Computed values

cubic SrZrO3(110)/tetragonal CuInSe2(110) junction by r2SCAN+rVV10 => work of separation 1.08 J/m², shortest distance across 2.02 Å, interface dipole -0.948 eV
film of Cu(001) on Sn-terminated Zr2SnC(0001) by r2SCAN+rVV10 => work of separation 2.64 J/m², work of adhesion (at most twice the metal's surface energy) 2.64 J/m², contact angle 72.2 degrees, spacing 2.20 Å